Computed values

baddeleyite-type hafnia, Sn_{Hf}–W_{Hf}, most favourable atomic arrangement for each defect charge by HSE06 (remark: the supercell may bias an open shell's anisotropy; its two charges lie on unlike sites or axes; not checked against measurements) → Fermi level above EV at which the stable charge state changes between +1 and 0, for a hydrostatic volume change of -1.5% 3.559 eV, Fermi level above EV at which the stable charge state changes between +1 and 0, for a hydrostatic volume change of +1.5% 3.520 eV, thermodynamic transition level ε(+1/0) relative to the valence band maximum under -2% biaxial strain in the (001) plane 3.763 eV, thermodynamic transition level ε(+1/0) relative to the valence band maximum under +2% biaxial strain in the (001) plane 3.368 eV, Fermi level above EV at which the stable charge state changes between +1 and 0, at -1% strain under uniaxial stress along [100] 3.578 eV, Fermi level above EV at which the stable charge state changes between +1 and 0, at +1% strain under uniaxial stress along [100] 3.483 eV